Computed values

MnCu6Y4S10 (P-1) was studied in r2SCAN, where its bulk modulus equals 89 GPa.
Au5Si (P1) was studied in r2SCAN, where its bulk modulus equals 104 GPa.